DFT results

Within r2SCAN+rVV10, Sr3ZnBi intermetallic (C2/m) is found to have a single-crystal elastic constant C44 of 13.4 GPa, a single-crystal elastic constant C55 of 12.9 GPa, a single-crystal elastic constant C66 of 7.3 GPa, a single-crystal elastic constant C15 of -2.5 GPa, a single-crystal elastic constant C25 of -2.4 GPa and a single-crystal elastic constant C35 of -1.6 GPa.

barium hexagallate (P63mc) was studied in r²SCAN, where its E above hull equals 0.0 meV atom⁻¹, its cohesive energy per atom equals 4.99 eV atom⁻¹ and its density ρ equals 6.31 g/cm3.